According to PBEsol, InPd₂Te [P-6m2, #187] has a net magnetic moment of 0.00 μB per atom.
At the r2SCAN level, Ga₂TeSe₂ [I4₁md, #109] shows a net magnetic moment of 0.00 μB per atom.
At the r2SCAN level, AlPt₃Fe₂ [P4/mmm, #123] (remark: the magnetic order is undecided) shows a net magnetic moment of 1.19 μB per atom.
At the HSE06 level, WSn₃O₆ [C2/c, #15] shows a net magnetic moment of 0.00 μB per atom.
At the r²SCAN+rVV10 level, Sn₂Ge₂O₇ [P-1, #2] shows a net magnetic moment of 0.00 μB per atom.
At the r2SCAN level, Sc10As3Te3 [P-62m] shows a net magnetic moment of 0.00 μB per atom.
According to r²SCAN+rVV10, ordered Bi₂Te₀.₅S₂.₅ [C2/m, #12] has a net magnetic moment of 0.00 μB per atom.
At the r2SCAN level, Al₂Pd₃La₂ [Cmcm, #63] shows a net magnetic moment of 0.00 μB per atom.
According to r2SCAN, B6As [R-3m] has a net magnetic moment of 0.00 μB per atom.
At the LDA level, CuV₂ [I4/mmm, #139] shows a net magnetic moment of 0.00 μB per atom.
At the r2SCAN level, CrPb₃O₆ [Cmc2₁, #36] shows a net magnetic moment of 0.00 μB per atom.
At the r2SCAN level, CrHfB₄ [P6/mmm, #191] shows a net magnetic moment of 0.35 μB per atom.
At the r²SCAN+rVV10 level, Ti₃GeO₈ [Cmmm, #65] shows a net magnetic moment of 0.00 μB per atom.
At the HSE06 level, Ti₂ZrN₄ [Pnma, #62] shows a net magnetic moment of 0.00 μB per atom.
At the r²SCAN+U level, Cu₂Ca₃O₅ [Immm, #71] shows a net magnetic moment of 0.00 μB per atom.
According to r2SCAN, Sc5ZrCo4 [P4/mmm] has a net magnetic moment of 0.31 μB per atom.
According to r2SCAN, Pd₃BaSb [Imma, #74] has a net magnetic moment of 0.00 μB per atom.
According to r2SCAN, GeAs2Te4 [R-3m] has a net magnetic moment of 0.00 μB per atom.
At the r²SCAN+U level, VMnLiO₄ [Cmcm, #63] shows a net magnetic moment of 0.00 μB per atom.
According to r2SCAN, SnPtY [Pnma, #62] has a net magnetic moment of 0.00 μB per atom.
According to r2SCAN, Nd3TmO6 [R-3] (remark: 4f moments left out) has a net magnetic moment of 0.00 μB per atom.
According to r²SCAN+rVV10, Ga₂Sc₅Sb [Cmcm, #63] has a net magnetic moment of 0.00 μB per atom.
According to r2SCAN, In₃ZnCo₂Sc₃ [P-6, #174] (remark: the magnetic order is undecided) has a net magnetic moment of 0.09 μB per atom.
At the r2SCAN level, Mg3Zr5 [Pmm2] shows a net magnetic moment of 0.00 μB per atom.